Calculated properties

At the r2SCAN with HSE06 band edges level, Li on Zn's site in AgZnVO4 (I-4) (in equilibrium with the phases into which the crystal would decompose) (remark: further charges may be stable) shows a defect formation energy at the valence band maximum (q = 0) of 1.33 eV and a defect formation energy at the valence band maximum (q = -1) of 2.37 eV.
At the r2SCAN+U level, the (10-2) face of K2Ni(SO4)2·6H2O (P21/c, monoclinic) (terminated by half a plane of H, with half a plane of H and H beneath, from the bulk band edges) shows a VBM depth below vacuum of 6.33 eV.